DFT results

| Compound | Symmetry | Theory | Remark | Formation energy referenced to the P3m1 phases of In<sub>3</sub>GaSe<sub>2</sub>S<sub>2</sub> and In<sub>3</sub>GaSe<sub>2</sub>Te<sub>2</sub> [meV per atom] |
|---|---|---|---|---|
| Ga3 In9 S5 Se6 Te1 | P31m | PET-OMat-S (machine-learned potential) | doubtful: it includes the strain energy of another functional's geometry | -1.017 |